According to r²SCAN, cubic NaYTl2 in Fm-3m has a ΔEf of -0.3 eV per atom. At the r²SCAN level, tetragonal FrUTaO6 in P41 (treated as non-magnetic) shows a crystal density of 7.70 g cm⁻³. According to r²SCAN, monoclinic ThPaPt2 in P21/c has a Fermi velocity of 2.68 10⁵ m/s. According to GGA-PBEsol, monoclinic LiCa2NpO6 in P21/c (compare: mixture) has a volume V from the PBE functional revised for solids (PBEsol) of 12.69 Å^3/atom and a PBEsol formation enthalpy ΔHf at 0 K of -2.777 eV per atom. According to GGA-PBE, rhombohedral Na4AuPbSb in R3m has a crystal density of 5.39 g cm⁻³, an energy above the lowest-energy combination of other phases of 39 meV per atom, an atomization energy per atom of 2.19 eV per atom and a DOS(EF) of 0.25 per eV per atom. At the r²SCAN+rVV10 level, SnSb in F-43m shows a width of the photon-energy range with indefinite permittivity of 0.00 eV, a C*ab of 10, a L* of 69, a CIE a* of -2, a b* (yellowness/blueness) of -10 and a smallest principal plasma frequency ħω_p of 4.23 eV. At the a learned potential, harmonic, on a structure that the potential relaxed and DFT didn't level, monoclinic SbBO3 in P21/c shows a lowest Γ-point optical phonon frequency from a machine-learned potential (negative if imaginary) of 27 cm^-1, an ω_max(Γ) (MLIP, no LO-TO splitting) of 1473 cm^-1, a minimum phonon frequency over cell-doubling q-points with a machine-learned interatomic potential (negative values denote imaginary frequencies) of 21 cm^-1, a maximum phonon frequency (machine-learning potential) of 1497 cm^-1, an average vibrational frequency calculated with a machine-learned force field of 515 cm^-1 and a MLIP ratio of the top to the bottom of the first phonon gap (1 if gapless) of 1.09. At the r²SCAN+rVV10 level, Y3Sn2Ge3 in Cmcm shows a theoretical band gap of 0.0 eV.